Within HSE03, ScGdO3 (space group P3m1) is found to have a largest spin moment on one atom of 6.837 μB.
Within r2SCAN, Al₂AsSb (space group #115) is found to have an elastic constant C33 of 99.12 GPa, an elastic constant C44 of 47.95 GPa, a Poisson's ratio (Hill average) of 0.254, a Vickers hardness (empirical estimate) of 5.719 GPa, a longitudinal speed of sound in a polycrystal of 5.360 km/s and a transverse speed of sound in a polycrystal of 3.079 km/s.
Within r2SCAN, CuNi₃ (space group #47) (remark: doubtful: it includes the strain energy of another functional's geometry) is found to have a formation energy of 0.05 eV/atom.
Within r2SCAN, BaSrZr2O6 (space group P4/mmm) (+3.6% biaxial strain in the (001) plane) (remark: doubtful) is found to have a hole mass (harmonic mean over directions) of 1.355 m_e.
Within PBEsol, ZnCdSe₂ (space group #156) is found to have a lattice constant a of 4.128 Å, a lattice constant c of 6.839 Å, a density of 5.523 g/cm³ and a mean distance to the nearest neighbour of 2.493 Å.
CuInBr₃ (space group #14) was studied in PET-OMat-S (machine-learned potential), where its bulk modulus equals 9 GPa.
BiIn (space group #194) was studied in r2SCAN, where its density of states within about 0.2 eV of the Fermi level equals 0.554 states/eV per atom and its energy relative to the F-43m structure equals 133.1 meV/atom.
Within MACE-MPA-0 (machine-learned potential), NaLiFe2As2 (space group P4mm) is found to have a bulk modulus of 68 GPa.
GaIn₃P₄ (space group #160) was studied in MACE-MPA-0 (machine-learned potential), where its volume equals 25.3 Å³/atom.
Ca₃CSe (space group #221) (in the Ca₃CTe lattice) was studied in rSCAN, where its lowest optical phonon at the zone centre (negative if imaginary) equals -66.98 cm⁻¹.
In₄PAs₃ (space group #38) was studied in PBEsol, where its volume equals 27.5 Å³/atom.
Within revPBE, a free-standing 2D crystal of MoTe₂ is found to have a computed band gap of 0.97 eV.